Simulation summary

Ni3CuAl4 (Im-3m) by r2SCAN -> net magnetic moment 0.00 μB per atom
CuAu8As (P-31m) by PBEsol -> net magnetic moment 0.00 μB per atom
Bi2TeS2 (P3m1) by rev-vdW-DF2 -> net magnetic moment 0.00 μB per atom
HfGe4O10 (Pnnm) by r2SCAN -> net magnetic moment 0.00 μB per atom
HfSc7Gd7BaO16 (Cm) by r2SCAN (remark: the magnetic order is undecided) -> net magnetic moment 0.22 μB per atom
yttrium metaborate (P1) by r2SCAN -> net magnetic moment 0.00 μB per atom
ScMn2Co2Ni2SnSb2 (I-4m2) by r2SCAN (remark: the magnetic order is undecided) -> net magnetic moment 0.00 μB per atom
PtMg7Cu16Si8Se24S8 (Cm) by r²SCANh -> net magnetic moment 0.00 μB per atom
germanium dioxide (Pbca) by HSE06 -> net magnetic moment 0.00 μB per atom
Au11Cu5Pt2Pd2 (P4/mmm) by r2SCAN -> net magnetic moment 0.00 μB per atom
Ta2Sc7CaC6Cl6 (C2/m) by r2SCAN -> net magnetic moment 0.00 μB per atom
InNa5O4 (Pmmn) by r2SCAN -> net magnetic moment 0.00 μB per atom
Pr2Si2S7 (P-1) by r2SCAN (remark: 4f moments left out) -> net magnetic moment 0.00 μB per atom
PdRhCsSb2 (I-4m2) by r²SCAN+rVV10 -> net magnetic moment 0.00 μB per atom
Cd2RuCl6 (C2/m) by r²SCAN+rVV10 -> net magnetic moment 0.00 μB per atom
Mo16Mg8O55Te (P1) by HSE06 -> net magnetic moment 0.00 μB per atom
Al7CuZr4 (P-3m1) by r2SCAN -> net magnetic moment 0.09 μB per atom
Sr11Si4O19 (I-4m2) by r2SCAN -> net magnetic moment 0.00 μB per atom
Tl2Ca2HfTa2O10 (P21/c) by r2SCAN -> net magnetic moment 0.00 μB per atom
aluminum phosphide (Pbca) by r2SCAN -> net magnetic moment 0.00 μB per atom
HfTh2Te6 (R-3) by r²SCAN+D4 -> net magnetic moment 0.00 μB per atom
Ra3SiO5 (I4/mcm) by r2SCAN -> net magnetic moment 0.00 μB per atom
Al8TaTi3 (Imm2) by r2SCAN -> net magnetic moment 0.00 μB per atom
LiZr2Ta2C3O2 (P3m1) by r2SCAN -> net magnetic moment 0.00 μB per atom
Sn4NiLi4O12 (I2_12_12_1) by r2SCAN -> net magnetic moment 0.00 μB per atom
LiSi3CN3 (Cmc2_1) by HSE06 -> net magnetic moment 0.00 μB per atom
YZnF5 (C2/c) by r2SCAN -> net magnetic moment 0.00 μB per atom
Hf2Sc2CsN5 (R-3m) by r2SCAN -> net magnetic moment 0.00 μB per atom
KB3C2N2 (P-6) by r²SCAN+rVV10 -> net magnetic moment 0.00 μB per atom
Re2B3 (P-3m1) by r2SCAN -> net magnetic moment 0.00 μB per atom
NaCl-type scandium monoselenide by r2SCAN -> net magnetic moment 0.00 μB per atom
Dy3Se4O12F (P6_3mc) by r2SCAN (remark: 4f moments left out) -> net magnetic moment 0.00 μB per atom